elemental silver (space group Fm-3m), vacancy-mediated migration of Ir, substitutional on the Ag site, paired with V_Ag by optB86b-vdW on r2SCAN geometries (remark: not checked against measurements) => barrier to long-range 3D migration 1.46 eV, energy of the highest solute–vacancy exchange transition state above the lowest-energy solute–vacancy pair 1.46 eV, solute–vacancy binding enthalpy at 0 K (positive when the pair is bound) 0.03 eV
pristine InP(110), band of the antisymmetric C-H stretch of CH3 bonded to N (the lower in wavenumber of 2 such; one mode per cell) at the reacting site after the step SiMe3(NMe2) → SiMe3* + NMe2*, cell area 1.5 nm² by rev-vdW-DF2 (remark: not checked against measurements; the product may have lower forms) => infrared intensity per cell for polarization perpendicular to the surface 61 km/mol